First-principles data

According to r2SCAN, chalcopyrite-type LiPN2 has a net spin moment of 0.00 μB per atom.
According to r2SCAN, Ba2YBiO6 [R-3, #148] has a net spin moment of 0.00 μB per atom.
At the r2SCAN level, Sc2InAl2 [P4/mbm, #127] shows a net spin moment of 0.00 μB per atom.
According to r2SCAN+rVV10, Ba8HfTi7O24 [I4mm, #107] has a net spin moment of 0.00 μB per atom.
At the r2SCAN level, Tl2Cr3Te6 [C2/m, #12] (remark: the magnetic order is undecided) shows a net spin moment of 0.77 μB per atom.
At the r2SCAN level, Mg2Pd5Al [Pbam, #55] shows a net spin moment of 0.00 μB per atom.
According to r2SCAN+rVV10, Na3VOS3 [Pnma, #62] has a net spin moment of 0.00 μB per atom.
At the r2SCAN level, Sr2Bi3Nb3O14 [P-1, #2] shows a net spin moment of 0.00 μB per atom.
According to r2SCAN, Ti3WN4 [Pm-3m] has a net spin moment of 0.00 μB per atom.
At the r2SCANh level, SrAl2S4 [Fddd] shows a net spin moment of 0.00 μB per atom.
According to HSE06, Ba2Cu2S3 [C2/m, #12] has a net spin moment of 0.00 μB per atom.
According to r2SCAN, ThNiGe3 [P2/m, #10] has a net spin moment of 0.00 μB per atom.
At the r2SCAN level, Sr2CuGa [Amm2, #38] shows a net spin moment of 0.00 μB per atom.
At the r2SCAN+rVV10 level, In2SeS2 [I41md] shows a net spin moment of 0.00 μB per atom.
According to r2SCAN+rVV10, Tl2MnSnSe4 [I-42m, #121] has a net spin moment of 0.00 μB per atom.
According to rev-vdW-DF2, chalcopyrite MgSnAs2 [I-42d, #122] has a net spin moment of 0.00 μB per atom.